Simulation summary

Crystal & Space group & Case & Theory & Result \\
\hline
lanthanum aluminum germanide La2AlGe2 & P4/mbm & neutral interstitial H atom (H_i), 30-atom simulation cell & r2SCAN meta-GGA & largest atomic shift in the host crystal 0.166 Å \\
intermetallic YCo3Ir2 & P6/mmm & - & DFT-LDA & magnetic moment per atom 0.72 μB per atom \\
intermetallic Zr5Co2Ga & I4/mcm & Pb substitutional on Ga (Pb_Ga), substitution level 1/4 & DFT (PBEsol) & density of electronic states g(E) within roughly 0.4 eV on either side of the Fermi level 1.214 states/eV per atom \\
ZnInPS & R3m & (11-20) surface, 12.0 Å film & r2SCAN meta-GGA & specific surface energy 0.55 J m-2 \\